Simulation summary

Ca7H12Cl2 [P-6], 600 K by DFT (r2SCAN) -> 50% quantile of the κL-weighted phonon frequency distribution for a 100 nm grain size 99 cm⁻¹, 90% quantile of the κL-weighted phonon frequency distribution for a 100 nm grain size 171 cm⁻¹
palladium selenite (PdSeO3) [Pnma], 300 K by DFT (r2SCAN) -> 50% quantile of the κL-weighted phonon frequency distribution for a 100 nm grain size 66 cm⁻¹, 90% quantile of the κL-weighted phonon frequency distribution for a 100 nm grain size 189 cm⁻¹
Na2MnCl4 [Pbam], 300 K by r²SCAN+U -> 50% quantile of the κL-weighted phonon frequency distribution for a 100 nm grain size 56 cm⁻¹, 90% quantile of the κL-weighted phonon frequency distribution for a 100 nm grain size 172 cm⁻¹
chalcopyrite MgGeSb2, 300 K by r²SCAN+rVV10 -> 50% quantile of the κL-weighted phonon frequency distribution for a 100 nm grain size 48 cm⁻¹, 90% quantile of the κL-weighted phonon frequency distribution for a 100 nm grain size 92 cm⁻¹
Al2TeO6 [P42/mnm], 600 K by DFT (r2SCAN) -> 50% quantile of the κL-weighted phonon frequency distribution for a 100 nm grain size 151 cm⁻¹, 90% quantile of the κL-weighted phonon frequency distribution for a 100 nm grain size 401 cm⁻¹
europium thioaluminate (EuAl2S4) [Cccm], 300 K by DFT (r2SCAN) -> 50% quantile of the κL-weighted phonon frequency distribution for a 100 nm grain size 131 cm⁻¹, 90% quantile of the κL-weighted phonon frequency distribution for a 100 nm grain size 280 cm⁻¹
GaCrF6 [R-3], 300 K by r²SCAN+U -> 50% quantile of the κL-weighted phonon frequency distribution for a 100 nm grain size 100 cm⁻¹, 90% quantile of the κL-weighted phonon frequency distribution for a 100 nm grain size 256 cm⁻¹
Sr2BiGaSe5 [Cmc21], 300 K by r²SCAN+rVV10 -> 50% quantile of the κL-weighted phonon frequency distribution for a 100 nm grain size 41 cm⁻¹, 90% quantile of the κL-weighted phonon frequency distribution for a 100 nm grain size 124 cm⁻¹
Rb2PdF6 [P63mc], 300 K by DFT (r2SCAN) -> 50% quantile of the κL-weighted phonon frequency distribution for a 100 nm grain size 42 cm⁻¹, 90% quantile of the κL-weighted phonon frequency distribution for a 100 nm grain size 73 cm⁻¹
Hf2Se3S [P-3m1], 600 K by r²SCAN+rVV10 -> 50% quantile of the κL-weighted phonon frequency distribution for a 100 nm grain size 45 cm⁻¹, 90% quantile of the κL-weighted phonon frequency distribution for a 100 nm grain size 103 cm⁻¹
cobalt antimonate (CoSb2O6) [P-31m], 600 K by r²SCAN+U -> 50% quantile of the κL-weighted phonon frequency distribution for a 100 nm grain size 98 cm⁻¹, 90% quantile of the κL-weighted phonon frequency distribution for a 100 nm grain size 338 cm⁻¹
BaCu(TeO3)2 [C2/c], 600 K by DFT (r2SCAN) -> 50% quantile of the κL-weighted phonon frequency distribution for a 100 nm grain size 43 cm⁻¹, 90% quantile of the κL-weighted phonon frequency distribution for a 100 nm grain size 232 cm⁻¹